Computed values

DFT-r2SCAN predicts that tetragonal Bi2MgSr (No. 139) has a magnetic moment of 0.0 μB/atom.

DFT-r2SCAN predicts that Rb2SiF6 (Fm-3m) has a static dielectric constant κ of 5.

r2SCAN, of the electrons alone, at long wavelengths predicts that rhombohedral HfNCl (No. 166) has an optical birefringence of 0.335 and a refractive index of 2.203.

r2SCAN+rVV10 predicts that trigonal SrO2H2 (No. 164) has a volume per atom of 12 Å3/atom.